We ran GGA-PBEsol on orthorhombic Ca$_{3}$SrGe$_{2}$O$_{8}$ (space group Amm2, No. 38) (remark: doubtful: it relaxed to a cell whose proportions differ from the given one's by over 8%) and found that its V/N is 12 Å³ per atom.